crystal  space group  method  remark  highest optical phonon frequency at Γ [cm^-1]
Al5P2As2Sb  I-4m2  LDA  without LO-TO splitting  432